Simulation summary

1. interstitial N2 in low-density a-InGaZnO4 (5.24 g/cm³), void-adjacent site average: DFT (r2SCAN) (remark: a learned potential made the glass; not checked against measurements; a lower hop is often missed; one hop doesn't show how mobile it is; the sites that gave a value needn't be typical) lowest single-jump migration energy Em of N2 (charge 0) 1.69 eV
2. interstitial O2 molecule in amorphous In-Ga-Zn oxide (In:Ga:Zn = 1:2:1), void-adjacent site average: HISS (remark: a learned potential made the glass; not checked against measurements; it may sooner change its charge at most sites; a lower hop is often missed; one hop doesn't show how mobile it is; the sites that gave a value needn't be typical) lowest single-jump migration energy Em of O2 (charge 0) 2.28 eV
3. interstitial F in amorphous Ga-Zn-O with an Ga/Zn atomic ratio of 1/1, mean over 4 sites with 3 Zn around the defect's anion: hybrid DFT (HSE06) (remark: a learned potential made the glass; not checked against measurements; a lower hop is often missed; one hop doesn't show how mobile it is) lowest single-jump migration energy of F (charge -1) 0.91 eV
4. interstitial O in amorphous Ga-Zn-O with an Ga/Zn atomic ratio of 2/1, mean over 3 sites with 1 Ga + 3 Zn around the defect's anion: hybrid DFT (HSE06) (remark: a learned potential made the glass; not checked against measurements; a lower hop is often missed) lowest single-hop barrier (charge -2, the spare oxide ion moves on) 0.80 eV